Calculated properties

formula & symmetry & system & method & remark & result \\
\hline
titanium monosilicide & No. 62 & tungsten diffusing by the vacancy mechanism, on Ti's site, paired with a vacancy of Ti, axes b < c < a & r2SCAN & - & tungsten Bader net charge in the minimum-energy state 0.19 e; magnetic moment of W in the lowest-energy state 0 μB; relaxation volume in the lowest-energy state -5.4 Å³; minimum W-Si distance in the ground state 2.53 Å; minimum W-Ti distance in the ground state 3.14 Å \\
NF3 on an isolated monolayer of WS2 & - & coverage 0.72 per nm², intact & r2SCAN+rVV10 & not checked against measurements & electronic adsorption energy ΔE_ads, exothermic negative -0.18 eV \\
interstitial H near the SiO2/Si(001) interface under 1.5% biaxial tensile strain & - & 1.2 Å into the amorphous SiO2 from interface 1, bonded to 1 Si at charge +1, bonded to 1 H at charge -1 & r2SCAN & one site in one model; a metastable level in HSE06; its rebonding leaves an atom further out short of a bond; the defect moves or rebonds away from this site; the H stays a proton, with its electrons on the stack's own atoms; not converged with the cell's size; its depth differs with its charge; the same calculation in HSE06 missed its lab check & 0/-1 trap level above the silicon valence band edge 0.43 eV \\
amorphous InGaZnO4 with 6.9 OH/nm² & - & band of the In-O stretch of OH bonded to Ga and In (mixed with the bend of OH bonded to Ga and In; one mode per cell) at the reacting site before the step O-H* + O-AlCl2* → (O)2AlCl* + HCl (earlier: AlCl3 monomer binds at O-H and loses Cl as HCl), 1.2 nm² cell & rev-vdW-DF2 & one small patch, and a learned potential made the glass; other bonds also changed, which the equation doesn't show & mean length of the bonds involved in the stretch 2.161 Å \\
bare (1-102)-oriented α-Al2O3 surface & - & etch step *AlF2 + HF(g) → *AlF2-F + H (on 1 O), where F is shared with Al (HF splitting its H-F bond; once the site has reacted with 2 HF), 1.22 nm² cell & HSE06-D3(BJ)//r2SCAN+rVV10 & - & calculated initial thin-slab band gap including surface states 5.66 eV; highest occupied level of the slab relative to the vacuum level before reaction -7.50 eV; position of the slab's lowest empty level prior to reaction, with the vacuum level set to zero -1.84 eV; calculated thin-slab band gap including surface states with the products adsorbed 5.79 eV \\
a free-standing (101) film of 6 cation layers cut from tetragonal (P42/nmc) Hf0.5Zr0.5O2 & - & indexed on a 3.6 × 3.6 × 5.2 Å cell, Hf and Zr in alternate planes, 1×2 cell, bare, doped with 2 La for Hf and 1 O vacancy per 90 Å² cell, dopants in the outermost cation layer at the face with the lower vacuum level before doping & r2SCAN+rVV10 & not checked against measurements & solution energy E_sol of La from hexagonal La2O3, with release of monoclinic HfO2 -1.516 eV per La; change in vacuum level difference upon doping (initially higher-E_vac face minus initially lower-E_vac face) 0.67 eV \\
clean (100) facet of TiC & - & ordered monolayer of the amine C12H27N (R-NH2 → RNH2*, R = dodecyl) & rev-vdW-DF2 & this kind of calculation missed its lab check & molecular areal density of lowest energy per molecule (candidates 3.57, 4.29 and 5.36) 3.57 molecules/nm² \\
CH3CCH(ads) → CH3CC(ads) + H(ads) on Al/Cu-terminated η2-CuAl(001) in the b < c < a axis setting & - & - & harmonic transition-state theory on RPBE//rev-vdW-DF2 & - & decadic logarithm of the forward rate coefficient in s⁻¹ at 200 °C -5.1; decadic logarithm of the forward rate coefficient in s⁻¹ at 300 °C -1.9; decadic logarithm of the forward rate coefficient in s⁻¹ at 400 °C 0.3; base-10 logarithm of the per-site reverse rate constant in s⁻¹ at 300 °C and unit coverages 2.9; log10 of the reactive sticking coefficient at 300 °C -7.6 \\
the gas-phase ion-pair formation e⁻ + BMe2(Me-amd) → BMe2⁺ + Me-amd⁻ + e⁻ & - & Me-amd: N,N'-dimethylacetamidinato & r2SCAN-D4//ωB97X-D3(BJ) & not checked against measurements & minimum energy thermochemically required for the reaction at 0 K 9.30 eV \\
the aqueous cleavage of the Ge-Sn bond of GeH2(OH)-SnH3 (a cluster model of GeSn) by F⁻ & - & 3 further explicit waters, etchant at 1 mol/L, direct path with no adduct & LC-ωPBE-D3(BJ)/SMD//B3LYP-D4 & this method missed its lab check; the change with temperature is unreliable & log10 of the reaction rate per bond in 1/s from the Eyring equation at 80 °C with 1 M etchant -8.7 \\
hexagonal La2O3 & P-3m1 & interstitial O, net spin 0 μB at charge +2 and 1 μB at charge +1, in a metastable form at charge +1 & r2SCAN & one charge is never the lowest (negative U); from an extrapolated curve; such values missed their lab check & Franck–Condon shift d_FC in charge state +2, from the geometry of charge state +1 2.03 eV; Franck–Condon shift d_FC in charge state +1, from the geometry of charge state +2 4.03 eV \\
Al3Ru2 & No. 139 & unsupported nanowire of diameter 0.47 nm with its axis along [100], made, 4 atoms per repeat, as Al2Ru2 & r2SCAN & magnetic here, unlike the bulk, perhaps spuriously; functionals differ widely on its moments; another spin state competes & g(E_F), electronic density of states per atom at the Fermi level 0.526 states/(eV atom) \\
amorphous As2Se3 & - & reaction Se-Se + H2O → Se-OH + H-Se of one molecule with one Se-Se bond, at one 2.36 Å bond picked for a low product, with the attacked Se bonded to 1 Se and 1 As, and the leaving Se to 1 Se and 1 As at an angle of 108° to the bond & PBE0-D3(BJ) on r2SCAN+rVV10 geometries & a learned potential made the glass & calculated band gap at Γ of the host cell before the molecule is added 2.72 eV; calculated Γ-point electronic gap of the cell in the initial state (molecule in place, not yet reacted) 2.69 eV; calculated supercell band gap at Γ in the product state 2.65 eV \\
Si in place of Hf paired with a vacancy of O at the 180° domain wall on (010) in polar orthorhombic (Pca21) HfO2 & - & with the tetragonal pattern kept and the polar layers in register, charge 0, defect at (0, 0, 0) and (0.25, -0.25, 0.25) of the non-polar parent's cell, 3-fold O site, one defect per 53 Å² of wall & r2SCAN+rVV10 & not checked against measurements; the defect partly reverses its neighbours; the wall slides freely from some places & defect–domain-wall binding energy (positive = attractive) 0.868 eV \\
[WOF4(H2O)]− in water & - & distorted octahedral, doublet & ωB97M-V/SMD//B3LYP-D4 with no outer waters & - & E_HOMO -7.408 eV; energy of the lowest unoccupied molecular orbital (which may be diffuse) 0.905 eV; ΔG_solv (implicit solvent) -274.1 kJ mol⁻¹; dipole moment μ about the centre of mass 6.27 D \\
Au on W's site in amorphous W64B20N16 & - & mean over sites & r2SCAN & a learned potential made the glass & Bader effective charge of Au, positive for electron loss -0.66 e; Bader volume of Au 17.3 Å³; atomic magnetic moment of Au 0 μB; shortest interatomic distance from Au 2.32 Å \\
non-crystalline In2O3 & - & O atom (bonded to 4 In; to 3 In without the defect; 2.72 Å from the defect) at an O vacancy (charge +2; the missing O was bonded to 4 In; nearest metals In at 2.3 Å, In at 2.5 Å, In at 2.5 Å, In at 2.7 Å and In at 3.7 Å) & LAK on r2SCAN geometries & such values missed their lab check; a learned potential made the glass & electric quadrupole coupling constant C_Q of the O-17 nucleus -2.16 MHz \\
the reaction AlCpI2* → AlCpI* + I* on Al/Co-terminated CoAl(110) & - & - & RPBE//rev-vdW-DF2 & close to its periodic image, so may depend on the cell's size & transition-state energy referenced to the vapor-phase reactant -1.68 eV \\
gaseous ZnMe(CH2Ph) & - & name: (benzyl)(methyl)zinc & binary-encounter-Bethe (BEB) theory on G0W0 levels//ωB97X-D3(BJ) & not checked against measurements & total ionisation cross section σ_ion for 10 eV electrons 0.610 Å²; total ionisation cross section σ_ion for 12 eV electrons 1.72 Å²; total ionisation cross section σ_ion for 15 eV electrons 4.35 Å²; total ionisation cross section σ_ion for 20 eV electrons 9.31 Å²; total ionisation cross section σ_ion for 30 eV electrons 16.5 Å²; total ionisation cross section σ_ion for 50 eV electrons 22.2 Å² \\
(0001) surface of β-Si3N4 with NH2 and NH coverages of 6.0 and 6.0 nm⁻² & - & N atom (in a molecule with no bond to the surface; bonded to 2 C and Ti; accepting an H bond from N; one of 4 alike) of intact adsorbed Ti(NMe2)4, coverage 0.67 per nm² & PBEsol ΔSCF on r2SCAN+rVV10 geometries & not checked against measurements & N 1s XPS chemical shift vs. N bonded to 2 C and Ti in gas-phase Ti[N(CH3)2]4 -0.68 eV \\
In-Ga-Zn oxide (amorphous, 5:1:6 metal atomic ratio) & - & O atom (bonded to 2 In and 1 Zn; 3.18 Å from the defect) at an O vacancy (charge +2; the missing O was bonded to 2 In and 1 Ga; nearest metals Ga at 1.8 Å, In at 2.4 Å, In at 2.6 Å, Zn at 3.2 Å and In at 3.5 Å) & r2SCAN & such values missed their lab check; a learned potential made the glass & electric quadrupole coupling constant C_Q of the O-17 nucleus 6.41 MHz; η_Q 0.45 \\
In-Ga-Zn oxide (amorphous, 4:1:1 metal atomic ratio) & - & O atom (neighbours Zn at 1.93 Å (which has 4 O), In at 2.11 Å (6 O), In at 2.15 Å (5 O), In at 2.53 Å (4 O); 3.1 Å from the defect) at an O vacancy (charge 0; the missing O was bonded to 4 In; nearest metals In at 1.8 Å, In at 2.1 Å, In at 2.2 Å, In at 2.8 Å and In at 3.5 Å) & r2SCAN ΔSCF & not checked against measurements; a learned potential made the glass; includes a lasting rearrangement of the glass & ΔBE(O 1s) relative to the O mean in the defect-free film -0.01 eV \\
diamond cubic Si & Fd-3m & In on Si's site next to interstitial Co, charge 0, spin 1, about C3v symmetry, nucleus: Co with 9 Si at 2.46 to 2.80 Å and 1 In at 2.57 Å, part of the defect and with the most spin & DD-PBE0 on HSE06 geometries & not checked against measurements & e²Qq/h (⁵⁹Co) 16.4 MHz \\
SiO2(101) (α-cristobalite, single SiOH: 4.9 nm⁻²) & - & C atom (in C9H22O4V; bonded to 3 H and C; one of 6 alike) of the adsorbed product of the step O-H* + VO(OiPr)3 → O-V(OH)(OiPr)3*, coverage 0.61 per nm² & r2SCAN ΔSCF on r2SCAN+rVV10 geometries & its lab check passed, but had no case like this; the product may have lower forms & C 1s BE (vs. E_vac of the adsorbate-free surface, one-point calibration to experiment) 290.35 eV \\
amorphous In-Ga oxide (In:Ga = 3:1) & - & In atom (neighbours O at 2.11, 2.14, 2.20 and 2.53 Å; nearest metal In at 3.30 Å; 2.01 Å from the defect) with the most spin in its sphere at an O vacancy holding one H (charge 0; as H on metal; the missing O was bonded to 2 In and 1 Ga; nearest metals In at 2.0 Å, Ga at 2.2 Å, Ga at 2.9 Å, In at 3.3 Å and In at 3.6 Å) & r2SCAN & not checked against measurements; a learned potential made the glass; it may ionize in a larger cell; this method's Ga and In couplings were 30 to 70% too small in two measured radicals; the isotropic part lacks core polarization; this form is never the stable one in HSE06 & ¹¹⁵In Fermi contact hyperfine coupling 6367 MHz; smallest-magnitude eigenvalue of the In-115 hyperfine matrix 6303 MHz; ¹¹⁵In hyperfine coupling tensor principal component (intermediate in magnitude) 6310 MHz; strongest principal hyperfine coupling to the indium-115 nucleus 6487 MHz \\
adsorbate-free Ru(10-10) surface & - & ordered monolayer of the amine C12H27N (R-NH2 → RNH2*, R = dodecyl) & rev-vdW-DF2 & not checked against measurements; a small difference, which magnifies errors & energy change per molecule added on taking the packing density from 3.49 to 4.36 per nm² (negative if energy is released) -1.9 eV \\
gas-phase silyl group transfer between SiH2I2 and SiHCl3 producing SiHI2SiCl3 and H2 & - & - & ωB97X-D3(BJ) & - & Δ‡S at 298 K and 1 bar (singlet PES, referenced to separated reactants) -159.2 J/(mol K); zero-point energy correction to the activation enthalpy from separated reactants (singlet pathway) -5.6 kJ mol⁻¹ \\
H elimination from AlH(N(CH3)3)* on Al-terminated Ni2Al3(10-11), yielding Al(N(CH3)3)* + H* & - & - & rev-vdW-DF2 & - & aluminum-hydrogen distance in the activated complex (bond being broken) 3.05 Å; modulus of the imaginary harmonic frequency of the transition structure on a rigid slab 255 cm-1; ZPE difference between transition state and initial state -0.05 eV \\
cluster of 2 Ni atoms on the bare RuO2(110) surface & - & lowest heaped or upright form & PBEsol & the slab's magnetism may be an artefact & shortest Ni-Ni distance in the cluster 2.13 Å; shortest adsorbate–O(surface) distance 1.84 Å; Q_Bader of the cluster 0.61 e; net spin magnetisation of the cluster by Hirshfeld partitioning 1.8 μB; metal–support adhesion energy of the whole cluster, with the free cluster held in its adsorbed shape (positive if bound) 2.87 eV \\
amorphous In-Zn oxide (In:Zn = 1:5) & - & Zn atom (bonded to 4 O; 2.40 Å from the defect) at interstitial H (charge +1; as a hydroxyl; nearest metals Zn at 2.2 Å, Zn at 2.3 Å, Zn at 2.4 Å, Zn at 2.5 Å and Zn at 2.6 Å) & HSE06 on r2SCAN geometries & such values missed their lab check; a learned potential made the glass & ⁶⁷Zn NMR quadrupolar coupling parameter C_Q -20.1 MHz \\
AlOs & No. 221 & nitrogen interstitial complexed with an osmium-site vacancy & PBEsol + defect scattering theory & not checked against measurements; spin-orbit coupling would change it & specific residual resistivity (dilute limit) 10.6 μΩ cm per at.% \\
AlPt & No. 198 & unsupported 1.22-nm-thick nanosheet with (100) faces, made, 10 atomic layers, both faces Al/Pt-terminated and cut 0.92 Å above the next Al/Pt layer, with 4.2 N atoms/nm² adsorbed in an ordered layer on the top face & r2SCAN & this method missed its lab check on elements' work functions; the adsorbed layer is unstable against desorbing as molecules & average work function of the top and bottom surfaces 4.90 eV \\